First-principles data

Formula, Symmetry, System, Functional, Remark, Result
hexagonal Cd2Cu3Ga, P63/mmc, -, optB86b-vdW, doubtful, density of states within about 0.4 eV of the Fermi energy 0.195 states/eV per atom
tetragonal Mn2FeInN, P4/mmm, "neutral iron vacancy, 30-atom cell", PBEsol+DMFT, -, long-time d-shell moment in the paramagnet (maximum over sites) 3.203 Bohr magnetons; max. d-shell μ_inst 3.443 Bohr magnetons
rhombohedral TaNb5Co7, R3m, -, DFT-PBEsol, -, C33 427.4 GPa; C44 90.37 GPa; polycrystalline Poisson's ratio ν (Hill average) 0.300
wurtz-stannite Ag2CdSiS4, -, "chromium at the cadmium position, 1 in 4", DFT (r2SCAN), -, total magnetization of the cell 4 Bohr magnetons; largest local magnetic moment (spin contribution) 3.468 Bohr magnetons